First-principles data

ZB ZnO containing 16.7% sodium and 16.7% gallium (cation basis), stress-free, Zn32Na8Ga8O48 SQS supercell, one configuration; LDA (remark: not checked against measurements); energy referenced to the wurtzite polymorph: -0.8 meV per formula unit